| Crystal | Symmetry | System | Method | Remark | Result |
|---|---|---|---|---|---|
| AlTiN2 | I4_1/amd | Cd(i) diffusion, alloy with ordered site occupancies | r2SCAN | - | QTAIM (Bader) net atomic charge of Cd at the saddle point 1.09 e; magnetic moment of Cd at the transition state 0 μB; defect relaxation volume in the saddle-point configuration 32.1 Å³; closest Cd-N contact in the saddle-point configuration 2.18 Å |
| Ga at the coincidence interface of Mo(110) with β-Si3N4(0001) | - | substituting on the most compressed Mo site, one solute atom per 1.05 nm², matched at 15:2 surface cells, rotated by 19.5°, Si3N4 strained by 3.6% and 1.5% | r2SCAN | not checked against measurements; an idealized interface, with no sites tried inside the Si3N4 | segregation energy relative to a substitutional site in bulk Mo (negative = favorable segregation) 0.67 eV |
| loss of CH3CH(CH2)CH3 from Al(CH3CH(CH2)CH3)2(EtCp)* to give Al(CH3CH(CH2)CH3)(EtCp)* and CH3CH(CH2)CH3* on the mixed Al/Ir termination of IrAl(110) | - | - | RPBE//rev-vdW-DF2 | an adsorbate's ring lies on the surface, and has nearly left its metal; only an estimate, as no saddle converged | activation energy from the adsorbed reactant 0.45 eV |
| indium gallium oxide (amorphous, 2 In per 1 Ga) | - | O atom (bonded to 3 In; 2.82 Å from the defect) at interstitial H (charge -1; as H on metal; nearest metals Ga at 1.7 Å, In at 1.9 Å, In at 2.9 Å, In at 3.2 Å and Ga at 3.6 Å) | r2SCAN | not checked against measurements; a learned potential made the glass; usually not the lowest form at this charge; without the cell's charged background, about 0.2 eV higher per unit of positive charge; with the core hole its sign may differ | initial-state O 1s binding energy relative to the average for oxygen in the defect-free film -0.05 eV; change in the atom's initial-state O 1s binding energy on introducing the defect 0.06 eV |
| H abstraction from NH3* to give NH2* and H* on Ru(10-15) bearing 1.8 PhEt per nm² | - | 1.69 nm² cell, PhEt: ethylbenzene | r²SCAN+rVV10//rev-vdW-DF2 | the same calculation in rev-vdW-DF2 missed its lab check on clean surfaces' barriers; any barrier to entering the layer is left out | Ea,app (from the gas-phase reactant) 0.05 eV |
| silicon carbide (SiC) | P6_3mc | Cu_Si at the Si core of the Frank partial bounding an intrinsic stacking fault, polytype 4H, Burgers vector b = 1/4[0001], line sense ⟨11-20⟩, fault lying in (0001), best core structure located, defects 12.3 Å apart along the core | HSE06 on r²SCAN geometries | the same calculation in r2SCAN missed its lab check in Si; the clean core has a lower form, which was corrected for | defect–dislocation binding energy for q = -1, positive for attraction 3.20 eV; defect–dislocation binding energy for q = 0, positive for attraction 3.44 eV |
| SiH2Cl2(ads) → SiHCl2(ads) + H(ads) on Si-terminated tetragonal WSi2(112), N(CH3)2-precovered at 4.0 nm⁻² | - | periodic surface cell of 1.24 square nanometres | RPBE//rev-vdW-DF2 | the barrier may be too high, as the path starts above the reactants' lowest state | ETS − E(separately adsorbed products) 1.55 eV; Ea,app (from the gas-phase reactant) 2.13 eV |
| cubic yttrium oxide | Ia-3 | Al(Y), charge +2, spin 1, on the Y site with 6 O at a mean 2.28 Å, about C2 symmetry, nucleus: Y with 6 O at 2.22 to 2.48 Å, 2.34 Å from the atom with the most spin, mean of 2 alike | HSE06 | - | net unpaired spin inside the atomic Voronoi polyhedron -0.007 electrons; s contribution to the site's PAW-sphere spin magnetisation -0.001 electrons; local p-channel spin population (PAW-sphere projection) -0.005 electrons; d-orbital spin population in the atom's PAW sphere -0.007 electrons |
| AlH2_ads → AlH_ads + H_ads on aluminum-terminated NiAl(100) | - | - | harmonic transition-state theory on RPBE//rev-vdW-DF2 | - | log10 k_fwd (s⁻¹) at 200 °C 8.6; log10 k_fwd (s⁻¹) at 300 °C 9.3; log10 k_fwd (s⁻¹) at 400 °C 9.8; base-10 logarithm of the per-site reverse rate constant in s⁻¹ at 300 °C and unit coverages 6.1 |
| SiH2I2(ads) → SiH2I(ads) + I(ads) on Si-terminated tetragonal MoSi2(112), PF3-precovered at 4.0 nm⁻² | - | periodic surface cell of 1.24 square nanometres | r²SCAN+rVV10//rev-vdW-DF2 | the same calculation in rev-vdW-DF2 missed its lab check on clean surfaces' barriers; the surface itself rearranges; the layer rearranges into a lower form than its reference; an adsorbed state may be short-lived; the layer has a lower arrangement that the search missed; counts from the reactant's rearranged layer; the top may be too high, as its layer is in a higher form than the reactant's; the search may have missed a lower arrangement of the layer; only an estimate, as no saddle converged | activation energy from the adsorbed reactant 0.24 eV |
| Ti2AlC | P63/mmc | Cl migration by the interstitial mechanism, in the fastest direction, within the (001) plane, under 1 bar of Cl2, as if the solution stayed dilute and no compound formed | PBEsol + harmonic transition-state theory on rescaled r²SCAN geometries and vibrations | not checked against measurements; one saddle of the network is mostly a move of host atoms, with an assumed prefactor; a lower path may have been missed | log₁₀[Φ/(atoms m⁻¹ s⁻¹)] at 100 °C -4.1; log₁₀[Φ/(atoms m⁻¹ s⁻¹)] at 400 °C 5.8; log₁₀[Φ/(atoms m⁻¹ s⁻¹)] at 800 °C 10.5 |
| Si-N bond breaking by H2O (aqueous, Si3N4 cluster model Si(NH2)2(OH)-NHSiH3) | - | associative pathway in pure water, 6 extra explicit H2O | ωB97M-V/C-PCM//B3LYP-D4 | this method missed its lab check | G(reactant complex) − G(separated reactants) at 25 °C 24.1 kJ mol⁻¹; ΔG of the first intermediate (adduct) vs. separated reactants at 25 °C 54.4 kJ mol⁻¹; free energy of intermediate 2 (an adduct) with respect to the isolated reactants at 25 °C 55.6 kJ mol⁻¹; free energy of adduct intermediate IM3 with respect to the isolated reactants at 25 °C -7.2 kJ mol⁻¹; G_rel of the 4th TS (H transfer, 25 °C, zero at separated reactants) 33.4 kJ mol⁻¹; ΔG_IM4 relative to the sum of the isolated reactants (adduct, T = 25 °C) 37.7 kJ mol⁻¹ |
| an extra Ca atom in phosphosilicate glass with one P to eight Si | - | charge 0, mean over cells | r2SCAN | not checked against measurements; the glass is a bond-switching model; a saddle is unconfirmed; a lower path may be missing | overall barrier to travel 10 Å from the most stable position 2.60 eV |
| single Cl atom inserted into amorphous Ti42C17N41 | - | single-cell value, site of lowest energy, neighbors Ti (2.36 Å), Ti (2.37 Å), Ti (2.44 Å) | r2SCAN | a most stable site has a host atom moved to another place, and a lower one may have been missed; a learned potential made the glass | q_Bader(Cl) -0.69 e; approximate partial volume of Cl 8.8 Å³; maximum atomic displacement in the host (occurring for N) 3.06 Å |
| ordered AlSb0.5As0.5 | P-4m2 | Se(Sb), alloy with ordered site occupancies | HSE06 | - | r_min(Se–Al), charge state q = +1 2.58 Å; distance of the Se atom from the lattice site, charge +1 0.01 Å |
| P-on-In substitution close to the interface of a pseudomorphic In0.5Ga0.5As layer on InP(001) | - | 6.8 Å into the InP from interface 1, site bonded to 4 P | HSE06 | one site in one model | net spin magnetic moment in charge state +2 0.00 μB; shortest bond length of the P atom, to P, charge state +2 2.252 Å; Q(P) from IAO analysis, charge state +2 0.47 e |
| initially bare diamond(100), with symmetric dimers (2×1), after adsorbing 1.0 HCl per nm² | - | removal of one surface atom as CCl(g), in-plane supercell area: 1.01 nm2 | HSE06//r²SCAN+rVV10 | not checked against measurements; an upper bound; r2SCAN+rVV10's magnetism here may be an artefact | energy required for removal at the least strongly held site found, any ligands being taken from the surface 8.74 eV |
| near-interface Si dangling bond backed by three Si, HfO2 on Si(001) | - | 0.6 Å into the Si from interface 1, the upper (001) face of Si against HfO2, total charge 0, reaction: Si• + NH3 → Si-NH2 + H | HISS | one path at one site in one model; the bonds that change differ from those named; the released atom ends up bonded, not free; the products have a lower arrangement; not checked against measurements | energy of the reaction-path end point relative to the neutral dangling bond and NH3 at infinite separation 0.77 eV |
| hexagonal germanium dioxide | - | H(i)–Hf(Ge) complex, charge 0, spin 1/2, about C1 symmetry, nucleus: O with 2 Ge at 1.73 to 1.80 Å, 1.8 Å from the atom with the most spin | DD-PBE0 on HSE06 geometries | this charge is never the stable one | ¹⁷O A_iso -97.7 MHz; uniaxial hyperfine constant b of the oxygen-17 nucleus (A∥ = a + 2b) -24.3 MHz; oxygen-17 quadrupole coupling constant (QCC) -6.82 MHz; net unpaired spin inside the atomic Voronoi polyhedron 0.146 electrons |
| [Ca(NH2OH)(H2O)7]²⁺(aq) ⇌ [Ca(NH2OH)(OH)(H2O)6]⁺(aq) + H⁺(aq) | - | ligand, in any protonation state: hydroxylamine | LC-ωPBE-D3(BJ)/SMD//B3LYP-D4 with no outer waters and a literature proton hydration energy | the same calculation in ωB97M-V/SMD missed its lab check; the method's mean absolute error on like measurements is 4.1 log units | pK_a at 25 °C 12.9 |
| reaction AlH3(N(CH3)3)* → AlH3* + N(CH3)3* on Al-terminated θ-CuAl2(001) precovered with 1.1 iPr-amd per nm² | - | 1.83 nm² cell, iPr-amd: N,N'-diisopropylacetamidinate | harmonic transition-state theory on RPBE//rev-vdW-DF2 | may be too fast, as any rise to the separated fragments isn't counted | log10 k_fwd (s⁻¹) at 200 °C 4.1; log10 k_fwd (s⁻¹) at 300 °C 5.7; log10 k_fwd (s⁻¹) at 400 °C 6.9; log10 of the unblocked reaction probability per gas-surface encounter at 300 °C (no blocking by the layer) -8.9 |
| gas-phase reaction SnHCl + H2 → SnH2 + HCl | - | - | transition-state theory with Eckart tunneling on r²SCAN-D4//ωB97X-D3(BJ) | the same calculation in ωB97M-V missed its lab check on rates | base-10 logarithm of the limiting high-pressure rate constant k∞ in cm³ molecule⁻¹ s⁻¹ at 100 °C -27.3; base-10 logarithm of the limiting high-pressure rate constant k∞ in cm³ molecule⁻¹ s⁻¹ at 200 °C -23.4; base-10 logarithm of the limiting high-pressure rate constant k∞ in cm³ molecule⁻¹ s⁻¹ at 300 °C -20.9; base-10 logarithm of the limiting high-pressure rate constant k∞ in cm³ molecule⁻¹ s⁻¹ at 400 °C -19.3 |
| indium zinc oxide (amorphous, 5 In per 1 Zn) | - | O atom (bonded to 4 In; 3.95 Å from the defect) at an O vacancy (charge 0; the missing O was bonded to 3 In; nearest metals In at 1.7 Å, In at 1.8 Å, In at 2.1 Å, In at 3.5 Å and In at 3.8 Å) | LAK on r²SCAN geometries | such values missed their lab check; a learned potential made the glass; it may ionize in a larger cell | NQCC C_Q for ¹⁷O 1.56 MHz |
| oxygen vacancy (V_O) in amorphous indium gallium oxide with In:Ga = 1:5 | - | EF = EC, 32 sampled sites capable of trapping electrons | HSE06 | a learned potential made the glass; not checked against measurements | proportion of sites with equilibrium charge state +2 56 %; proportion of sites with equilibrium charge state 0 44 % |